Simulation summary

quartz (silica) [P3<sub>2</sub>21], substitutional S on the O site adjacent to substitutional S on the O site, most stable geometry for each charge state by DD-r2SCAN (remark: depends on the cell's size; not checked against measurements) → relaxation volume in charge state +2 with the Fermi level at the valence band maximum 16.6 Å^3, defect relaxation volume in charge state +2 at E<sub>F</sub> = E<sub>CBM</sub> 57.9 Å^3, ∂E^f/∂ε<sub>biax</sub>, (001) plane, tensile ε > 0, q = +2, E<sub>F</sub> = VBM -113 meV/%, strain sensitivity of the defect formation energy under [100] uniaxial tensile stress, signed minimum over orientations (q = +2, Fermi level at VBM) -54 meV/%, strain coefficient of the formation energy (tension positive) for uniaxial loading along [100] with free lateral relaxation, most positive over orientations, charge +2, Fermi level at E<sub>V</sub> -38 meV/%
3C-SiC(001)-2×1, otherwise covered with H, reaction CH3* → CH2* + H* (decomposition of an adsorbed fragment; the group's H moves to a surface Si atom that is bonded to its site) at the two atoms of one dimer (Si-CH3 and bare Si), in-plane supercell area 1.52 nm² by transition-state theory on rev-vdW-DF2//r2SCAN+rVV10 (remark: r2SCAN+rVV10 missed its lab check on barriers) → log₁₀ of the first-order rate constant for barrier crossing at 1100 °C, in s⁻¹ 5.9, log₁₀ of the first-order rate constant for barrier crossing at 1350 °C, in s⁻¹ 7.1, log₁₀ of the first-order rate constant for barrier crossing at 1600 °C, in s⁻¹ 8.0
gaseous 2-C4F8, name: (E)-octafluoro-2-butene by binary-encounter-Bethe (BEB) theory on G0W0 levels//ωB97X-D3(BJ) (remark: this method missed its lab check) → maximum total EI cross section 14.9 Å²
Se-doped β-Ga<sub>2</sub>O<sub>3</sub> (C2/m, 5.56% of O sites substituted, 3.2×10²¹ cm⁻³), periodic array of neutral dopants, site next to 3 Ga (1 tetrahedral), undoped r2SCAN lattice, no SOC by LAK on r2SCAN geometries (remark: not checked against measurements; the valence band edge is ill-defined) → energy shift upon doping of the lowest component of the split valence band maximum -0.223 eV, lowest-sublevel spectral weight of the split valence band edge E<sub>v</sub> 57 %, valence band edge shift due to doping (second split component from the bottom) 0.977 eV, SW of the 2nd-lowest VBM sublevel 26 %
silicon on the hafnium site near the interface of a-HfO<sub>2</sub> on a-In<sub>3</sub>GaZn<sub>2</sub>O<sub>8</sub>, at a depth of 2.5 Å in amorphous HfO<sub>2</sub> from interface 1, 8-fold coordinated by O by HSE (remark: one site in one model; a metastable level; not converged with the cell's size; this method missed its lab check) → thermodynamic charge-state transition energy (+1/0) measured from the valence band top of amorphous In<sub>3</sub>GaZn<sub>2</sub>O<sub>8</sub> 0.74 eV, trap depth below the conduction band of amorphous In<sub>3</sub>GaZn<sub>2</sub>O<sub>8</sub>, +1/0 transition 1.52 eV, thermodynamic charge-state transition energy (+1/0) measured from the valence band top of amorphous HfO<sub>2</sub> 1.18 eV, trap depth below the conduction band of amorphous HfO<sub>2</sub>, +1/0 transition 4.37 eV
Ru(10-10) with 9.8 O/nm² on the terrace, etch step *RuO + *O → RuO2(g) (the Ru is an adatom, and takes O from the terrace), 0.92 nm² slab cell by RPBE//r2SCAN+rVV10 (remark: not checked against measurements; another form of the site takes a further ligand with no barrier; its electronic state is in doubt; r2SCAN+rVV10's magnetism here may be an artefact) → ΔE<sub>r</sub> for forming the adsorbed products, before they desorb -0.21 eV, E(adsorbed product, lowest form found) − E(reactant state) -1.61 eV
amorphous In-Ga-Zn-O (In:Ga:Zn = 3:2:1), H that isn't a hydroxyl's at an O vacancy holding one H (charge 0; with one electron trapped on metals) by HSE06 on r2SCAN geometries (remark: not checked against measurements; a learned potential made the glass; such forms are almost never the stable ones; most sites may ionize in a larger cell; some sites have a separate and much higher structure than the next lower charge's) → site-averaged isotropic hyperfine constant of ¹H (14 sites) 65 MHz, lowest ¹H Fermi contact hyperfine coupling among 14 sites 4.0 MHz, max. a<sub>iso</sub>(¹H) over 14 sites 287 MHz, 1σ width of the distribution of ¹H isotropic hyperfine couplings over 14 sites 74 MHz, ¹H isotropic hfc, mean over 5 sites where it bonds to 1 Ga and 1 Zn 20 MHz, ¹H isotropic hfc, mean over 3 sites where it bonds to 1 In and 1 Ga 56 MHz
pre-reaction adduct of Sc(N(CH<sub>3</sub>)<sub>2</sub>)3 and N<sub>2</sub>H<sub>4</sub> on the gas-phase protolysis path yielding Sc(N(CH<sub>3</sub>)<sub>2</sub>)2(NH<sub>2</sub>NH) + HN(CH<sub>3</sub>)<sub>2</sub>, multiplicity: singlet by ωB97X-D3(BJ) → H–N separation for the bond created by the reaction 2.28 Å, Mayer bond order of the H–N bond formed in the reaction 0.03
MoS<sub>2</sub> (2H polytype, P63/mmc) containing 7.7×10²⁰ Sn atoms per cm³ on 4.17% of its Mo lattice sites, bulk layered host, neutral dopants in periodic supercell geometry, lattice held at undoped r2SCAN+rVV10 values, site sym. mm2, w/o SOC by HSE06 on r2SCAN+rVV10 geometries (remark: not checked against measurements; another form is close in energy, and other methods may prefer it; the valence band edge is ill-defined) → computed average energy above E<sub>v</sub> of the dopant-induced gap band in the majority-spin channel 1.31 eV, computed E<sub>min</sub> − E<sub>VBM</sub> for the majority-spin impurity band in the gap 1.03 eV, computed in-gap impurity band (IB) upper edge for majority spin (VBM = 0) 1.42 eV, occupation of the spin-up (majority) impurity band in the bandgap 0.0 %, Sn-projected weight of the in-gap impurity band (majority spin) 0.0 %, contribution of the atoms neighboring Sn to the majority-spin in-gap impurity band 3 %
amorphous In-Ga-Zn-O (In:Ga:Zn = 1:3:6), O atom (bonded to 1 In, 1 Ga and 1 Zn; 2.90 Å from the defect) at an O vacancy holding one H (charge -1; as H on metal; the missing O was bonded to 1 In, 1 Ga and 2 Zn; nearest metals Zn at 1.9 Å, Zn at 2.0 Å, Ga at 2.0 Å, In at 2.2 Å and Zn at 2.8 Å) by r²SCAN (remark: such values missed their lab check; a learned potential made the glass; it may ionize in a larger cell; metals trap two of the electrons, and in HSE06 such forms are almost never as stable as charge +1) → NQCC C_Q for ¹⁷O 5.04 MHz, electric-field-gradient (EFG) asymmetry η 0.34
transition state of the gas-phase protolysis Mo(CH2CHCH2)Cp(CO)2 + (CH3)3CNH2 → Mo((CH3)3CNH)Cp(CO)2 + CH3CHCH2, reaction path with spin multiplicity 1 by ωB97X-D3(BJ) → incipient H–C bond distance 1.29 Å, Mayer bond order of the forming H-C bond 0.67
aminated monoclinic HfO<sub>2</sub>(001) with 3.8 bridging NH<sub>2</sub> and 3.8 bridging OH per nm², band of the O-H stretch of hydrogen-bonded OH bonded to two Hf (the higher in wavenumber of 2 such; one mode per cell) at the reacting site after the step N-H* + MoO2Cl2 → N-MoO2Cl* + HCl, 1.1 nm² per periodic cell by r2SCAN+rVV10 (remark: not checked against measurements; the product may have lower forms) → IR band intensity per simulation cell (electric field along the surface normal) 0.9 km/mol
wurtzite gallium nitride, substitutional B on the Ga site adjacent to substitutional Li on the Ga site, charge -2, C1 symmetry, local vibrational mode: the 3rd highest of 8 found about its light atoms, in a phonon gap by r²SCAN (remark: its lab check passed, but had no case like this; further local modes may be missing) → harmonic frequency ω 506 cm^-1, harmonic LVM frequency for ¹⁰B instead of ¹¹B at the defect B site 512 cm^-1
hydroxylated α-Al2O3(0001), with 15.3 bridging OH per nm², reaction O-H* + SiBr4 → O-SiBr3* + HBr (first ligand exchange), 1.37 nm² cell by RPBE//r2SCAN+rVV10 (remark: not checked against measurements) → reactant adsorption energy (negative if bound) 0.25 eV, ΔE from infinitely separated reactants to infinitely separated products 0.55 eV, reaction energy at the best site found, after byproduct desorption and relative to the separated reactants 0.41 eV
B adatom on Rh(100) by rev-vdW-DF2 (remark: this method missed its lab check) → reaction energy of formation from gaseous BH<sub>3</sub> and gaseous H<sub>2</sub> -2.31 eV
magnesium oxide (MgO) [Fm-3m], substitutional Sc on the Mg site adjacent to substitutional Ti on the Mg site, charge +1, spin 1, about C2v symmetry, nucleus: Ti with 6 O at 2.13 to 2.16 Å, part of the defect and with the most spin by DD-PBE0 on HSE06 geometries (remark: not checked against measurements) → ⁴⁷Ti QCC -34.4 MHz